First-principles data

α-quartz SiO2(10-10) with 7.6 vicinal silanols per nm², etch step (*O)2SiF2 + H2O(g) → (*O)SiF2(OH) + *OH (H2O breaking the Si-O back bond; once the site has reacted with 1 HF), 1.31 nm² cell | transition-state theory on HSE06-D3(BJ)//r2SCAN+rVV10 (remark: r2SCAN+rVV10 missed its lab check on barriers; a higher saddle may lie on the way) | log10 of the rate of crossing the barrier in s⁻¹ (from the gas at 1 Torr, per free site, 25 °C): -9.3 | log10 of the rate of crossing the barrier in s⁻¹ (from the gas at 1 Torr, per free site, 250 °C): -4.7 | log10 of the rate of crossing the barrier in s⁻¹ (from the gas at 1 Torr, per free site, 600 °C): -2.2 | log10 of the rate constant of crossing the barrier in s⁻¹ (from the adsorbed state, 25 °C): -8.9 | log10 of the rate constant of crossing the barrier in s⁻¹ (from the adsorbed state, 250 °C): 0.0 | log10 of the rate constant of crossing the barrier in s⁻¹ (from the adsorbed state, 600 °C): 4.6
silicon (100) surface in the 2×1 reconstruction with one hydrogen atom at each end of every dimer, etch step (*Si)2(*SiH)SiI + I2(g) → (*Si)(*SiH)SiI2 + *SiI (I2 breaking the Si-Si back bond), 1.18 nm² surface cell | transition-state theory on rev-vdW-DF2//r2SCAN+rVV10 (remark: r2SCAN+rVV10 missed its lab check on barriers; a lower path may exist) | log10 of the rate of crossing the barrier in s⁻¹ (from the gas at 1 Torr, per free site, 25 °C): -16.0 | log10 of the rate of crossing the barrier in s⁻¹ (from the gas at 1 Torr, per free site, 250 °C): -8.4 | log10 of the rate of crossing the barrier in s⁻¹ (from the gas at 1 Torr, per free site, 600 °C): -4.3 | log10 of the rate constant of crossing the barrier in s⁻¹ (from the adsorbed state, 25 °C): -12.6 | log10 of the rate constant of crossing the barrier in s⁻¹ (from the adsorbed state, 250 °C): -1.9 | log10 of the rate constant of crossing the barrier in s⁻¹ (from the adsorbed state, 600 °C): 3.7
clean adatom-covered Ge(111)-(2×2) surface, reaction BCl3(g) → BCl2* + Cl* (dissociative adsorption; BCl2 goes to the Ge rest atom and Cl to the Ge adatom) at an adatom and the nearest rest atom (bare Ge and bare Ge), 1.66 nm² surface cell | transition-state theory on RPBE//r2SCAN+rVV10 (remark: r2SCAN+rVV10 missed its lab check on barriers) | log10 of the rate of crossing the barrier in s⁻¹ (from the gas at 1 Torr, per free site, 300 °C): -2.7 | log10 of the rate of crossing the barrier in s⁻¹ (from the gas at 1 Torr, per free site, 400 °C): -2.1 | log10 of the rate of crossing the barrier in s⁻¹ (from the gas at 1 Torr, per free site, 500 °C): -1.6
non-crystalline Si<sub>3</sub>N<sub>4</sub> with areal densities of 4.3 fluorine atoms/nm² and 4.3 NH groups/nm², etch step (*N)SiF3 + CHF3(g) → *N(CHF2) + SiF4(g) (CHF3 breaking the last Si-N back bond; once the site has reacted with 2 HF), surface Si with pre-reaction bonds to F of 1.57, 1.58 and 1.58 Å and to N of 1.67 Å, of which the 1.67 Å one breaks, lateral cell area 1.16 nm² | transition-state theory on rev-vdW-DF2//r2SCAN+rVV10 (remark: r2SCAN+rVV10 missed its lab check on barriers; its edge-sharing tetrahedra may be unusually reactive; one patch of a glass that a learned potential made; one site of one small amorphous model; the surface is metastable, as it has a lower form) | log10 of the rate of crossing the barrier in s⁻¹ (from the gas at 1 Torr, per free site, 25 °C): -38.0 | log10 of the rate of crossing the barrier in s⁻¹ (from the gas at 1 Torr, per free site, 250 °C): -21.4 | log10 of the rate of crossing the barrier in s⁻¹ (from the gas at 1 Torr, per free site, 600 °C): -12.4 | log10 of the rate constant of crossing the barrier in s⁻¹ (from the adsorbed state, 25 °C): -33.0 | log10 of the rate constant of crossing the barrier in s⁻¹ (from the adsorbed state, 250 °C): -14.2 | log10 of the rate constant of crossing the barrier in s⁻¹ (from the adsorbed state, 600 °C): -4.1